Calculated properties

r²SCAN+rVV10 gives SbTe3 [R-3m, no. 166] a volume of 33.2 Å³/atom.